First-principles data

formula  theory  remark  Δ_rH(298 K) [kJ/mol]
the gas-phase ligand exchange IrHF5 + AlH3 → IrH2F4 + AlH2F  r²SCAN-D4//ωB97X-D3(BJ)  not checked against measurements; a species has a lower, rearranged form; strong spin-orbit coupling is left out  -266.3